We ran LDA on orthorhombic ZrTiHfN3 in Imm2 (remark: doubtful: it includes the strain energy of another functional's geometry) and found that its formation energy is -2.15 eV per atom.
We ran PET-OMat-S+D3(BJ) (machine-learned potential) on monoclinic ordered Na2ZrSe1.5S1.5 in Cm and found that its formation energy is -1.38 eV per atom.
When monoclinic K2PdO3 in C2/m is calculated with SOGGA11 (remark: doubtful: it includes the strain energy of another functional's geometry), the formation energy is -0.32 eV per atom.
When InSe (phase not stated) is measured, the formation enthalpy is -118 kJ/mol (powder, 298.15 K, uncertainty 13 kJ/mol, auxiliary data not documented, oxygen combustion calorimetry). When B1 InSe is calculated with RPA@r2SCAN, the formation energy is -0.51 eV per atom.
We ran r2SCAN+D3(BJ) on cubic V6PtMg in Pm-3 and found that its formation energy is -0.06 eV per atom.
In the lab, Mg2SiO4 (forsterite, Pnma) shows a formation enthalpy of -2174.4 kJ/mol (298 K, assessed for consistency with phase equilibria). We ran SevenNet-0+D3(BJ) (machine-learned potential) on orthorhombic Mg2SiO4 in Cmc2_1 and found that its formation energy is -2.78 eV per atom.
When rhombohedral ordered Na0.5Li0.5AlO2 in R-3m (superlattice period 2 + 2) is calculated with TM (remark: doubtful: it includes the strain energy of another functional's geometry), the formation energy is -2.74 eV per atom.
We ran HSE06 on monoclinic ordered In0.75Ga0.25Se0.25S0.75 in Pm and found that its formation energy is -0.61 eV per atom.
When CsCdZn3As3 in Pmm2 is calculated with PET-OMAD-S (machine-learned potential), the formation energy is -0.25 eV per atom.
When CrMoSi4C6 in P3m1 is calculated with LAK (remark: doubtful: it includes the strain energy of another functional's geometry), the formation energy is 0.07 eV per atom.
When monoclinic ordered Na0.25Li0.75HSe in C2 is calculated with PET-MAD-S 1.6+D3(BJ) (machine-learned potential), the formation energy is -0.71 eV per atom.
We ran WC on trigonal RbCu3O2 in P-3m1 (remark: doubtful: it includes the strain energy of another functional's geometry) and found that its formation energy is -0.65 eV per atom.